When HCHO surface species on a RuAl(100) slab with aluminum termination is calculated with optB88-vdW//rev-vdW-DF2 (remark: the same calculation in rev-vdW-DF2 missed its lab check on binding energies), the harmonic free energy of adsorption at 10 Pa (200 °C) is -0.75 eV, the harmonic free energy of adsorption at 10 Pa (300 °C) is -0.50 eV and the harmonic free energy of adsorption at 10 Pa (400 °C) is -0.25 eV.
We ran r2SCAN+rVV10//rev-vdW-DF2 on PF3 on Mo(110) (remark: the same calculation in rev-vdW-DF2 missed its lab check on binding energies) and found that its harmonic free energy of adsorption at 10 Pa (200 °C) is -0.63 eV, its harmonic free energy of adsorption at 10 Pa (300 °C) is -0.38 eV and its harmonic free energy of adsorption at 10 Pa (400 °C) is -0.14 eV.
When CH3Cl adsorbed on Ni/Si-terminated NiSi(010) (axes b < a < c) is calculated with r2SCAN+rVV10//rev-vdW-DF2 (remark: the same calculation in rev-vdW-DF2 missed its lab check on binding energies), the harmonic free energy of adsorption at 10 Pa (200 °C) is 0.62 eV, the harmonic free energy of adsorption at 10 Pa (300 °C) is 0.83 eV and the harmonic free energy of adsorption at 10 Pa (400 °C) is 1.03 eV.
When CH3CCH surface species on a CoSi2(111) slab with silicon termination is calculated with optB88-vdW//rev-vdW-DF2 (remark: the same calculation in rev-vdW-DF2 missed its lab check on binding energies), the harmonic free energy of adsorption at 10 Pa (200 °C) is -0.91 eV, the harmonic free energy of adsorption at 10 Pa (300 °C) is -0.63 eV and the harmonic free energy of adsorption at 10 Pa (400 °C) is -0.36 eV.